Simulation summary

## fluorinated α-Al2O3(0001) with 15.3×10¹⁴ F/cm², reaction AlBr* + F* + SiBr4(g) → AlBr2* + SiFBr3(g) at a top Al atom (originally bonded to 3 O and 3 F), cell area 1.37 nm²
HSE06-D3(BJ)//r2SCAN+rVV10 results
remark: not checked against measurements; a state may be metastable
reaction energy ΔE for taking up the ligand: 1.09 eV

## Cl-terminated m-HfO2(-111) (9.2 Cl nm⁻²), reaction Hf(PEt3)* + PEt3(g) → Hf(PEt3)2* at a top Hf atom (originally bonded to 4 O and 3 Cl), cell area 1.31 nm²
RPBE//r2SCAN+rVV10 results
remark: not checked against measurements; a state may be metastable; crowded by its periodic images; includes the strain of a crowded layer; may include a rearrangement of the surface
reaction energy ΔE for taking up the ligand: -0.10 eV

## α-AlF3(01-12) plus one AlF3 unit, reaction AlI* + F* + SiI4(g) → AlI2* + SiFI3(g) at the added Al atom (originally bonded to 5 F), cell area 1.92 nm²
RPBE//r2SCAN+rVV10 results
remark: not checked against measurements; a state may be metastable
reaction energy ΔE for taking up the ligand: 0.27 eV